RuSi (ruthenium monosilicide) (P21/c), at the lattice parameters of FeSi by r²SCAN -> mean distance to the nearest neighbour 2.274 Å, mean distance from the Ru site to its 13 nearest neighbours 2.537 Å